DFT results

## PdNiSn4 in P4/mmm, +2.25% uniaxial strain along [001], other dimensions held
DFT-LDA results
DOS within ~0.2 eV of EF: 0.439 states/eV per atom

## SrPbZnSb2 in Cmc21
TPSS results
DOS within ~0.2 eV of EF: 0.067 states/eV per atom

## AuZn2Pb in P4/mmm
HSE06 hybrid DFT results
DOS within ~0.2 eV of EF: 0.300 states/eV per atom
⟨vF⟩: 12.06 10⁵ m/s

## Ti6IrBi in Pm-3, at 3 GPa
r2SCAN meta-GGA results
DOS within ~0.2 eV of EF: 0.990 states/eV per atom

## CoN in F-43m
HSE06 hybrid DFT results
DOS within ~0.2 eV of EF: 0.580 states/eV per atom
⟨vF⟩: 6.071 10⁵ m/s

## RbAuF4 in P4/mmm
HSE03 results
DOS within ~0.2 eV of EF: 0.103 states/eV per atom

## Ti3Cu in Pm-3m
vdW-DF-cx results
DOS within ~0.2 eV of EF: 1.668 states/eV per atom
⟨vF⟩: 1.672 10⁵ m/s

## TiPdNiAl in P-6m2
LAK results
DOS within ~0.2 eV of EF: 0.650 states/eV per atom

## Cu8Ge in I4/mmm
MVS results
DOS within ~0.2 eV of EF: 0.269 states/eV per atom

## Mg2Al in C2/c
DFT-LDA results
DOS within ~0.2 eV of EF: 0.430 states/eV per atom

## IrCu2Al4 in Cmmm
r2SCAN+SOC results
DOS within ~0.2 eV of EF: 0.227 states/eV per atom

## CrFe3S4 in P-43m
optB88-vdW results
DOS within ~0.2 eV of EF: 0.789 states/eV per atom
spin polarisation of the electronic states near the Fermi level: -9.00 %
highest spin moment of any atom: 0.576 μ_B

## Co3Ga in Pm-3m, -1% biaxial strain in the (001) plane
WC results
DOS within ~0.2 eV of EF: 1.601 states/eV per atom
⟨vF⟩: 1.486 10⁵ m/s
spin polarisation of the electronic states near the Fermi level: -81.16 %
highest spin moment of any atom: 1.361 μ_B
E_MCA (positive: easy axis, negative: easy plane): 0.000 meV per atom
magnetocrystalline anisotropy constant K (K > 0 for an easy axis): -0.007 MJ/m³

## Ir2Cu3Al3 in P3m1, +1% biaxial strain in the (0001) plane
AM05+SOC results
DOS within ~0.2 eV of EF: 0.329 states/eV per atom

## Ir7In in Fm-3m
DFT-LDA results
remark: doubtful
DOS within ~0.2 eV of EF: 0.746 states/eV per atom

## ZnInN in P4/nmm
r2SCAN+rVV10 results
DOS within ~0.2 eV of EF: 0.323 states/eV per atom

## BaMg2AgSi in I4mm
mBEEF results
remark: doubtful: the average over energy may be far from the value at the Fermi level itself, and can even change the other way
DOS within ~0.2 eV of EF: 0.419 states/eV per atom

## ScPt2Au in P4/mmm
M11-L results
DOS within ~0.2 eV of EF: 0.325 states/eV per atom
⟨vF⟩: 2.621 10⁵ m/s

## Ta4N3 in I4/mmm
BLYP results
DOS within ~0.2 eV of EF: 0.301 states/eV per atom

## TiSi in Pm-3m
DFT-LDA results
DOS within ~0.2 eV of EF: 1.530 states/eV per atom
⟨vF⟩: 2.609 10⁵ m/s

## Ba2TiTaO6 in Fm-3m, at 1.5 GPa
r2SCAN meta-GGA results
DOS within ~0.2 eV of EF: 0.222 states/eV per atom

## ZrZnPbAl in Pmmm
r2SCAN meta-GGA results
DOS within ~0.2 eV of EF: 0.441 states/eV per atom

## Fe5PtCoNi3 in P4mm, +0.8% biaxial strain in the (001) plane
r2SCAN meta-GGA results
DOS within ~0.2 eV of EF: 0.648 states/eV per atom
spin polarisation of the electronic states near the Fermi level: -63.13 %
highest spin moment of any atom: 3.184 μ_B

## CoPd5 in R32
DFT (PBEsol) results
DOS within ~0.2 eV of EF: 1.356 states/eV per atom
spin polarisation of the electronic states near the Fermi level: -65.81 %
highest spin moment of any atom: 2.160 μ_B
E_MCA (positive: easy axis, negative: easy plane): -0.082 meV per atom
magnetocrystalline anisotropy constant K (K > 0 for an easy axis): -0.930 MJ/m³
mL (most magnetic element): 0.121 μ_B

## FeCo2Pt4Ni in P2/m, +0.5% biaxial strain in the (100) plane
DFT (PBEsol) results
DOS within ~0.2 eV of EF: 1.153 states/eV per atom
spin polarisation of the electronic states near the Fermi level: -57.41 %
highest spin moment of any atom: 2.879 μ_B
elastic strain energy: 0.815 meV per atom
mean biaxial stress (tension positive): 2.014 GPa

## TeSe in P63/mmc
DFT (PBEsol) results
DOS within ~0.2 eV of EF: 0.542 states/eV per atom
⟨vF⟩: 7.266 10⁵ m/s
energy per atom referenced to the P1 structure: 152.0 meV per atom

## YScTi2V2Ir4 in C222, -4.5% biaxial strain in the (001) plane
r2SCAN+SOC results
DOS within ~0.2 eV of EF: 0.576 states/eV per atom

## L12 PdCu3 in Pm-3m
HSE06 hybrid DFT results
DOS within ~0.2 eV of EF: 0.264 states/eV per atom
⟨vF⟩: 10.01 10⁵ m/s

## β-MoGe2, -0.8% uniaxial strain along [110]
DFT-LDA results
DOS within ~0.2 eV of EF: 0.257 states/eV per atom
⟨vF⟩: 3.893 10⁵ m/s

## VReTe4 in Cm, at 4 GPa
DFT-LDA results
DOS within ~0.2 eV of EF: 0.515 states/eV per atom

## Sc4CoNi3 in Pmm2
r2SCAN meta-GGA results
DOS within ~0.2 eV of EF: 0.780 states/eV per atom

## RhAu5 in C2/m
r2SCAN meta-GGA results
DOS within ~0.2 eV of EF: 0.620 states/eV per atom